Calculated properties

Calculations on wurtzite Al0.75Sc0.25N in which Ca replaces 2.08% of the cations and O replaces 2.08% of the anions (stress-free, one quasi-random Al35Sc12CaN47O cell, uniform polarization reversal through the layered hexagonal structure) with HSE06 on r2SCAN+rVV10 geometries (remark: not checked against measurements) yield a ferroelectric switching barrier of 126.1 meV per formula unit. With HSE06 on r2SCAN geometries, we obtain for an O atom (neighbours Ga at 1.84 Å (which has 4 O), Ga at 1.89 Å (4 O), Ga at 1.96 Å (4 O); 1.68 Å from the defect) at an O vacancy holding two H (charge 0; as two H on metals; the missing O was bonded to 3 Ga; nearest metals Ga at 1.7 Å, Ga at 1.9 Å, Ga at 2.0 Å, Ga at 3.2 Å and Zn at 3.2 Å) in amorphous Ga-Zn-O with Ga:Zn = 5:1 (remark: such values missed their lab check; a learned potential made the glass; includes a lasting rearrangement of the glass) a nuclear quadrupole coupling constant C_Q of ¹⁷O of 7.35 MHz and an electric-field-gradient (EFG) asymmetry η of 0.40. Calculations on the surface reaction Al(N(CH3)2)F2(ads) → Al(N(CH3)2)F(ads) + F(ads) on aluminum-terminated NiAl(100) with rev-vdW-DF2 yield an Al-F bond length in the transition state (breaking bond) of 3.02 Å, a ν‡ (magnitude of the imaginary frequency, fixed slab) of 58 cm^-1, a Q_ads^TS (Bader, net) of -1.62 e and a ZPVE correction to the forward barrier height of -0.02 eV. Calculations on Si-Si bond oxidation by H2O2 with F⁻ ions in aqueous solution, SiH(SiH3)F-SiH3 cluster model of silicon (3 further explicit waters, etchant at 1 mol/L, its parts already together, multistep oxidation) with ωB97M-V/C-PCM//B3LYP-D4 (remark: this method missed its lab check) yield a Gibbs free energy of association of the separated reactants into the reactant complex at 25 °C of 14.4 kJ/mol, a ΔGIM relative to the sum of the isolated reactants (adduct intermediate, T = 25 °C) of 13.3 kJ/mol, a relative free energy ΔG of transition state 2 (3 H transfers accompanying Si–O formation and rupture of Si–Si and O–O) at 25 °C with the separated reactants taken as zero of 44.4 kJ/mol and a free energy of the product complex with respect to the isolated reactants at 25 °C of -538.2 kJ/mol. With LAK on r2SCAN geometries, we obtain for Zn2SnO4 (P4122) with Hf on 3.12% of the Zn sites (7.7×10²⁰ cm⁻³) (periodic array of neutral dopants, site beside 6 O, at the undoped r2SCAN lattice, no spin-orbit coupling) (remark: the same calculation in HSE06 missed its lab check) a calculated doping-induced band gap change between the host-like band edges of -0.039 eV. With r2SCAN on HSE06 geometries, we obtain for a defect pair of a Cu interstitial defect and Zn replacing Al in corundum (Al2O3) (charge +1, spin 1/2, about C1 symmetry, nucleus: O with 4 Al at 1.93 to 2.08 Å and 1 Cu at 1.96 Å, 1.96 Å from the atom with the most spin) (remark: in a test radical the isotropic part was over 25% off the all-electron value) a Fermi contact hyperfine coupling a_iso of ¹⁷O of -36.9 MHz and an anisotropic part b of the ¹⁷O hyperfine interaction (A∥ = a_iso + 2b) of -16.7 MHz. With PBEsol on r2SCAN geometries, we obtain for an extra Ag atom in amorphous Ru72B28 (relaxed from the largest voids, mean over sites) (remark: not checked against measurements; a learned potential made the glass) a solution energy referenced to bulk Ag of 2.22 eV and an E_sol(TS) of the lowest-barrier hop, ref. bulk Ag of 4.31 eV. Calculations on an O atom (bonded to 2 In and 2 Zn at 1.95 to 2.14 Å) in amorphous indium gallium zinc oxide with an atomic ratio of In:Ga:Zn = 1:3:2 (defect-free, quenched sample 6) with r2SCAN (remark: such values missed their lab check; a learned potential made the glass) yield a nuclear quadrupole coupling constant C_Q of ¹⁷O of 0.99 MHz and an electric-field-gradient (EFG) asymmetry η of 0.62. With r2SCAN+rVV10, we obtain for the band of the wag of H bonded to Mo and Si (one mode per cell) at the reacting site after the step SiH4 → SiH3* + H* on Mo(110) with no preadsorbed species (1.1 nm² cell) (remark: such values missed their lab check in r2SCAN+rVV10; the product may have lower forms) a harmonic vibrational frequency of 331 cm^-1 and a harmonic vibrational frequency upon H-to-D isotopic substitution of 238 cm^-1. Calculations on an O atom (of a hydroxyl; neighbours Ga at 1.94 Å (which has 5 O), Ga at 1.95 Å (5 O); H at 0.969 Å; 0.97 Å from the defect) at interstitial H (charge +1; as a hydroxyl; nearest metals Ga at 2.5 Å, Ga at 2.6 Å, Ga at 2.6 Å, Ga at 3.1 Å and Ga at 3.2 Å) in amorphous In-Ga-Zn oxide (In:Ga:Zn = 1:4:1) (1 eV broadening, energy scale calibrated to ZnO's measured peak) with r2SCAN with half a core hole (remark: such values missed their lab check; a learned potential made the glass) yield an O K-edge XANES onset energy at σ = 0.25 Mb of 533.74 eV, an O K-edge XAS centroid (528–548 eV) of 540.77 eV, an E_peak (O K-edge XAS, peak 1 of 3) of 537.2 eV, an energy position of oxygen K-edge XANES peak 2 of 3 of 542.1 eV and a position of the 3rd of 3 oxygen K-edge X-ray absorption peaks of 543.9 eV. Calculations on a defect pair of a H interstitial defect and Ti replacing Si in β-N4Si3 (net spin 1 μB at charge -2 and 0 μB at charge -3, in a metastable form at charge -2) with DD-r2SCAN (remark: a lower electronic state was found; the pair isn't bound at some charges; such barriers missed their lab check, and real ones can be far lower) yield an electron capture barrier Eb (classical, CCD, initial charge state q = -2) of 0.04 eV and a Marcus barrier for conduction-band electron capture by the -2 charge state of 0.04 eV. Calculations on a defect pair of an O monovacancy and W replacing Hf in monoclinic HfO2 (on the O site with 3 Hf neighbours at a mean 2.08 Å, net spin 2 μB at charge 0 and 3 μB at charge -1, in a metastable form at charge 0) with r2SCAN (remark: such values missed their lab check) yield a ΔE_rel at q = 0, initial geometry q = -1 of 0.96 eV, a Huang-Rhys parameter for charge state 0, from the relaxed geometry of charge state -1 of 23, an energy of the effective phonon mode at charge 0, 1D configuration coordinate for the 0/-1 transition of 35 meV, a ΔE_rel at q = -1, initial geometry q = 0 of 0.91 eV, a Huang-Rhys parameter for charge state -1, from the relaxed geometry of charge state 0 of 21 and an energy of the effective phonon mode at charge -1, 1D configuration coordinate for the 0/-1 transition of 35 meV.